First-principles data

GGA-PBEsol gives thortveitite-type As2Mg2O7 a one-third of the trace of the high-frequency dielectric tensor of 3.249 and a polarization-averaged long-wavelength refractive index of 1.803.

r²SCAN predicts that Mn4Ni3O12Y (space group Im-3) has a net magnetization of 0.35 μB per atom.

PET-OMat-S (machine-learned potential) gives ordered Cd0.5Zn2.5As2 (space group P-42m) a lowest ω_opt(Γ) (< 0 if imaginary) of -43.01 1/cm.

GGA-PBEsol gives GeSc2SeTe3 (space group Imm2) a ΔHf of -0.90 eV atom⁻¹.